{"formula": "Cu (111), bare", "case": "reaction SiMe3(NHSiMe3) → SiMe3* + NHSiMe3* (SiMe3(NHSiMe3) = hexamethyldisilazane), A = 0.88 nm², P = 10 Pa", "xc": "transition-state theory on optB88-vdW//r²SCAN+rVV10", "remark": "r2SCAN+rVV10 missed its lab check on sticking probabilities; crowded by its periodic images; the product can fall back, so it assumes a further step that takes 1 s; with estimated vibrations", "log10(net TOF / s⁻¹) at 150 °C, without competing reactions": -13.6, "log10(net TOF / s⁻¹) at 250 °C, without competing reactions": -11.6, "log10(net TOF / s⁻¹) at 350 °C, without competing reactions": -11.6, "log10(net TOF / s⁻¹) at 450 °C, without competing reactions": -12.0}
{"formula": "Sn adatom on free-standing monolayer 2H-MoTe₂", "xc": "HSE", "remark": "such sites, shapes and spins missed their lab check", "overall spin moment when the charge is +2 [μB]": 0.0, "shortest Sn–Te bond length, charge state +2 [angstrom]": 2.90, "Sn height above the top atomic layer in charge state +2 [angstrom]": 1.91, "Bader (QTAIM) charge of the Sn atom, q = +2 [e]": 0.84, "overall spin moment when the charge is +1 [μB]": 1, "shortest Sn–Te bond length, charge state +1 [angstrom]": 2.97}
{"formula": "bare Ge(100)-p(2×2) buckled-dimer surface", "case": "etch step (*Ge)2(*GeF)GeF → the surface without it + GeF2(g) (GeF2 leaving, with its neighbour's F; once the site has reacted with 1 F2), surface unit cell of 1.28 nm²", "xc": "r²SCAN+rVV10", "remark": "this method missed its lab check on barriers; a lower path may exist; a structure isn't fully relaxed; for the first to leave a perfect terrace; it's only for a move to another site; its electronic state is in doubt; the saddle may be that of another motion", "activation energy barrier [eV]": 2.19, "E_TS − E_intermediate for the reverse step [eV]": 0.40}
{"formula": "initially bare amorphous InGaZnO₄ surface at an adsorbed HBr coverage of 6.0 nm⁻²", "case": "surface unit cell of 1.16 nm²", "xc": "HSE06//r²SCAN+rVV10", "remark": "a rebuilt layer, which a real surface needn't reach; one patch of a glass that a learned potential made", "vacuum level shift relative to the unmodified surface, referenced to the electrostatic potential deep in the slab [eV]": 0.71}
{"formula": "gaseous RuS2", "case": "name: ruthenium disulfide", "xc": "ωB97M-V//ωB97X-D3(BJ)", "remark": "a ground state's spin is unsure", "multiplicity of the electronic ground state": 3}
{"formula": "4H-SiC(0001), with one H on each top Si atom", "case": "reaction Si-H* + MoOCl4 → Si-MoOCl3* + HCl, 0.98 nm² cell", "xc": "optB88-vdW//r²SCAN+rVV10", "remark": "r2SCAN+rVV10 missed its lab check on barriers; a lower path may exist; a spin crossing wasn't calculated; on the hexagonally stacked one of this polytype's two terraces", "apparent activation energy relative to the separated reactants [eV]": 2.03}
{"formula": "isolated Zn adatom on Co(0001)", "xc": "transition-state theory on RPBE", "remark": "the same calculation in r2SCAN+rVV10 missed its lab check on barriers; only a scale, as the barrier is under 3 kT", "hop frequency per pathway in the easiest direction at 25 °C [s⁻¹]": 2.1e+11, "hop frequency per pathway in the easiest direction at 100 °C [s⁻¹]": 3e+11, "hop frequency per pathway in the easiest direction at 250 °C [s⁻¹]": 4.6e+11, "hop frequency per pathway in the easiest direction at 400 °C [s⁻¹]": 5.8e+11}
{"formula": "fragmentation pathway [SeOF₃]⁺ → SeF₃ + [O]⁺ (gas phase)", "xc": "ωB97M-V//ωB97X-D3(BJ)", "remark": "not checked against measurements", "dissociation energy at 0 K [eV]": 6.07}
{"formula": "(111)-oriented bixbyite-phase In₂O₃ with HF adsorbed on its previously bare surface at an areal density of 10.1 nm⁻²", "case": "surface unit cell of 1.78 nm²", "xc": "RPBE//r²SCAN+rVV10", "remark": "a rebuilt layer, which a real surface needn't reach", "vacuum level shift relative to the unmodified surface, referenced to the electrostatic potential deep in the slab [eV]": 0.57}
{"formula": "gas-phase reaction CoCp(CO)(PF3) → CoCp(PF3) + CO", "xc": "a collision-limit estimate on r²SCAN-D4//PBE0-D3(BJ)", "remark": "not checked against measurements", "upper bound on log10(k∞/s⁻¹) at 200 °C": -3.4, "upper bound on log10(k∞/s⁻¹) at 300 °C": 0.4, "upper bound on log10(k∞/s⁻¹) at 400 °C": 3.2}
{"formula": "corundum-type gallium sesquioxide", "case": "Mg at the Ga position", "xc": "DD-RSH-CAM", "remark": "a charge may not be stable; this method missed its lab check on levels", "ZPL energy for electron capture by the 0 charge state [eV]": 4.15, "Franck-Condon shift d_FC for capture of an electron by a center of charge 0 [eV]": 1.63, "average phonon energy for electron capture in charge state 0 [meV]": 53, "lower-bound Huang-Rhys factor for capture of an electron by the defect with charge 0": 30.9, "classical electron capture barrier ΔE_b (initial charge 0) [eV]": 0.97, "luminescence band maximum for radiative capture of an electron by the defect with charge 0 [eV]": 2.51}
{"formula": "gas-phase dissociative ionization e⁻ + GeH3Me → GeH2Me⁺ + H + 2 e⁻", "xc": "CCSD(T)//ωB97X-D3(BJ)", "remark": "not checked against measurements", "reaction threshold energy from thermochemistry at 0 K [eV]": 10.95}
{"formula": "dissociation of adsorbed HCOOH into adsorbed CHOH and O on CO-precovered Rh(111) (6.0 CO per nm²)", "case": "1.01 nm² surface supercell", "xc": "optB88-vdW//rev-vdW-DF2", "remark": "the same calculation in rev-vdW-DF2 missed its lab check on clean surfaces' barriers; the clean surface's value is doubtful", "difference in gas-referenced transition-state energy between the covered and clean surfaces (covered − clean) [eV]": 0.01}
{"formula": "gas-phase ion-pair formation e⁻ + Ru(CO)2(CNMe) → Ru(CO)(CNMe)⁻ + CO⁺ + e⁻", "case": "CNMe: methyl isocyanide", "xc": "ωB97M-V//ωB97X-D3(BJ)", "remark": "not checked against measurements; unsure, as CCSD(T) disagrees", "reaction threshold energy from thermochemistry at 0 K [eV]": 15.23}
{"formula": "Pt (111), bare", "case": "reaction Ru(dmbd)(CO)3 → Ru(dmbd)(CO)2* + CO* (Ru(dmbd)(CO)3 = tricarbonyl(2,3-dimethylbutadiene)ruthenium), 1.07 nm² surface unit cell", "xc": "r²SCAN+rVV10", "remark": "this method missed its lab check on barriers; its electronic state is in doubt", "apparent activation energy relative to the separated reactants [eV]": -3.02}
{"formula": "bare, unpassivated (110) NiAl", "case": "surface Al atom (bonded to 6 Ni and 4 Al, and to Mg of the adsorbate; 0.1 Å below the adsorbate-free surface's top heavy atom) beside intact adsorbed MgCp2, at a coverage of 1.08/nm²", "xc": "RPBE ΔSCF on r²SCAN+rVV10 geometries", "remark": "its lab check passed, but had no case like this; partly dissociated, with a bond stretched by over 18%; its calibration, in a metal, may not carry over", "E_B(Al 2p3/2) (E_F = 0, calibrated to one experimental line) [eV]": 72.36}
{"formula": "hydroxylated hexagonal La₂O₃(0001) surface at a coverage of 10.0 OH nm⁻²", "case": "Cl atom (in Cl3Hf; bonded to Hf, and to La of the surface; accepting 2 H bonds from O; one of 2 alike) of the adsorbed product of the step O-H* + HfCl4 → O-HfCl3* + HCl, at a coverage of 0.83/nm²", "xc": "r²SCAN+rVV10", "remark": "one of several forms of this termination; the surface is metastable, as it has a lower form; the product may have lower forms", "length of the Cl–Hf bond [angstrom]": 2.50, "adsorbate–substrate bond distance d(Cl–La) [angstrom]": 3.45, "shortest d(H···A) of the accepted O–H···A hydrogen bonds [angstrom]": 2.49, "vertical distance above the highest heavy atom of the adsorbate-free surface [angstrom]": 1.6}
{"formula": "layered hexagonal ZnO, held flat", "case": "ε_xx = ε_yy = -3% referred to the wurtzite phase's (0001) plane", "xc": "r²SCAN+rVV10", "remark": "the same calculation in HSE06 missed its lab check", "calculated bandgap [eV]": 1.37}
{"formula": "otherwise clean Si₀.₇₅Ge₀.₂₅(001)-(2×1) coherently strained to Si (−1.0% strain)", "case": "reaction Cl* + H* → HCl(g) (recombinative desorption) at neighbouring atoms of two dimers in one row (Si-Cl and Ge-H), surface cell area 2.36 nm²", "xc": "rev-vdW-DF2//r²SCAN+rVV10", "remark": "r2SCAN+rVV10 missed its lab check on barriers; no saddle was found; one random arrangement of the alloy", "barrier height [eV]": 1.88}
{"formula": "F_O defect in a-In-Ga-O (In/Ga = 3/1)", "case": "3-fold O site, pre-defect distances 1.84/1.88 Å to Ga and 2.18 Å to In", "xc": "HISS", "remark": "a learned potential made the glass; not checked against measurements; one site in one model", "O vacancy filling energy relative to ½F₂ (q = 0 empty, q = +1 filled, E_F at the CBM, negative if exothermic) [eV]": -4.59, "O vacancy filling energy relative to ½F₂ (q = +2 empty, q = +1 filled, E_F at the CBM, negative if exothermic) [eV]": -4.94}
{"formula": "gas-phase dissociative ionization e⁻ + Ta(tBu)F4 → Ta(tBu)F3 + F⁺ + 2 e⁻", "xc": "B2GP-PLYP-D3(BJ)//ωB97X-D3(BJ)", "remark": "not checked against measurements", "reaction threshold energy from thermochemistry at 0 K [eV]": 23.50}
{"formula": "H/Si(001)-(2×1) surface", "case": "reaction SiH3CH3(g) + H* → SiH2CH3* + H2(g) (exchange with a surface group; the two bonds swap partners) at a surface Si atom, 2.36 nm² surface cell", "xc": "RPBE//r²SCAN+rVV10", "remark": "not checked against measurements", "energy barrier relative to the adsorbed reactants [eV]": 2.62, "energy of the transition state with respect to the infinitely separated reactants [eV]": 2.81, "reverse activation energy relative to the adsorbed products [eV]": 2.60, "effective activation barrier E_eff (maximum height of any state above any preceding state, desorption included) [eV]": 2.81}
{"formula": "clean GaSb (110)", "case": "reaction Mg (adatom) + Ga (top layer) → Mg (top layer) + Ga (adatom) (an adatom's exchange into the top layer), surface cell area 1.58 nm²", "xc": "transition-state theory on rev-vdW-DF2//r²SCAN+rVV10", "remark": "not checked against measurements", "log10 of the rate constant in s⁻¹ at 400 °C": 8.0, "log10 of the rate constant in s⁻¹ at 550 °C": 8.9, "log10 of the rate constant in s⁻¹ at 700 °C": 9.5}
{"formula": "one Ga atom on free-standing monolayer 1T-PtS2 with one S vacancy in the upper face", "xc": "r²SCAN+rVV10", "remark": "this method missed its lab check; may not be converged; a lower state that displaces an atom of the sheet isn't counted", "binding energy at the most stable site, relative to the free atom (positive = bound) [eV]": 3.25, "energy relative to bulk Ga at its deepest site [eV]": -0.21, "energy change from an adatom on the pristine sheet to the most stable site [eV]": -1.44}
{"formula": "the aqueous cleavage of the Si-H bond of SiH(GeH3)2-H (a cluster model of SiGe) by water", "case": "3 further explicit waters, in pure water, direct path with no adduct", "xc": "DLPNO-CCSD(T)/CBS//B3LYP-D4 plus ωB97M-V/SMD solvation", "remark": "this method missed its lab check", "free energy of the pre-reaction complex with respect to the isolated reactants at 25 °C [kJ/mol]": 22.9, "ΔG_TS relative to the free reactants at 25 °C (Si–O formed, Si–H broken, 4 H transferred) [kJ/mol]": 148.3, "relative free energy of the product complex (PC) at 25 °C, with the sum of the isolated reactants set to zero [kJ/mol]": -27.6}
{"formula": "4H-SiC (P63mc) with Sb on 1.56% of the C sites (7.6×10²⁰ cm⁻³)", "case": "periodic array of neutral dopants, site beside 4 Si (hexagonal), at the undoped r2SCAN lattice, site symmetry 3m, no spin-orbit coupling", "xc": "HSE06 on r²SCAN geometries", "remark": "not checked against measurements; another form is close in energy, and other methods may prefer it; the valence band edge is ill-defined", "calculated mean energy of the Sb p level in the gap (above the valence band edge) [eV]": 0.25, "calculated bottom of the Sb p level in the gap (above the valence band edge) [eV]": 0.21, "calculated top of the Sb p level in the gap (above the valence band edge) [eV]": 0.31, "occupancy of the Sb p level in the band gap [%]": 100, "share on Sb of the Sb p level in the gap [%]": 27}
{"formula": "BH2 adsorbed on Ir(111) precovered with 13.6 F per nm²", "case": "1.03 nm² cell", "xc": "optB88-vdW//rev-vdW-DF2", "remark": "the same calculation in rev-vdW-DF2 missed its lab check on clean surfaces", "E_form using BH₃ gas and H₂ gas as references [eV]": -0.66, "ΔΔE_ads vs. clean surface (positive = weaker binding) [eV]": 1.37}
{"formula": "LaF3(0001)", "case": "ligand transfer F* + Sn(acac)2 → acac* + SnF(acac), which hands acac to a top La atom (originally bonded to 9 F), 1.33 nm² cell", "xc": "RPBE//r²SCAN+rVV10", "remark": "r2SCAN+rVV10 missed its lab check on barriers; a higher saddle may lie on the way; a lower path may exist; the saddle covers only a later part of the step", "activation barrier relative to the adsorbed state [eV]": 0.25, "E_TS relative to the separated reactants [eV]": 0.92}
{"formula": "magnesium–tin neutral-atom pair in isolation", "case": "spin treatment: unrestricted, state: lowest found", "xc": "scalar-relativistic r²SCAN", "spin-squared expectation value ⟨S²⟩ at 0.5 Å": 0.00, "spin-squared expectation value ⟨S²⟩ at 0.6 Å": 0.00, "spin-squared expectation value ⟨S²⟩ at 0.7 Å": 0.00, "spin-squared expectation value ⟨S²⟩ at 0.8 Å": 0.81, "spin-squared expectation value ⟨S²⟩ at 0.9 Å": 2.01, "spin-squared expectation value ⟨S²⟩ at 1 Å": 2.01}
{"formula": "fragmentation [PbF]⁺ → [Pb]⁺ + F (gas phase)", "xc": "ωB97M-V//ωB97X-D3(BJ)", "remark": "not checked against measurements", "dissociation energy at 0 K [eV]": 3.53}
{"formula": "a-In–Ga–Zn–O with cation ratio In:Ga:Zn = 2:1:2", "case": "In atom (bonded to 5 O; 3.27 Å from the defect) at an O vacancy holding one H (charge +1; as H on metal; the missing O was bonded to 3 In; nearest metals In at 2.1 Å, In at 2.1 Å, In at 2.6 Å, In at 3.3 Å and Zn at 3.5 Å)", "xc": "HSE06 on r²SCAN geometries", "remark": "such values missed their lab check, which had only other elements; a learned potential made the glass", "¹¹⁵In nuclear quadrupole coupling constant (C_Q) [MHz]": 185}
{"formula": "indium zinc oxide (amorphous, 1 In per 2 Zn)", "case": "In atom (neighbours O at 2.08, 2.08, 2.10 and 2.36 Å; H at 1.96 and 2.10 Å; nearest metal Zn at 2.96 Å; 1.91 Å from the defect) at an O vacancy holding two H (charge +1; as two H on metals; the missing O was bonded to 1 In and 3 Zn; nearest metals Zn at 1.7 Å, In at 1.9 Å, Zn at 2.2 Å, Zn at 2.7 Å and In at 3.2 Å)", "xc": "LAK on r²SCAN geometries", "remark": "a learned potential made the glass; this form is never the stable one in HSE06", "l = 0 component of the spin population in the atom's PAW augmentation sphere [electrons]": -0.006, "on-site p spin magnetisation within the PAW radius [electrons]": -0.004, "d-orbital spin population in the atom's PAW sphere [electrons]": 0.016}